Calculated properties

GdFe3(BO3)4 (gadolinium iron borate) in R32 by AM05 → calculated smallest direct band-gap energy E_g,dir 0.96 eV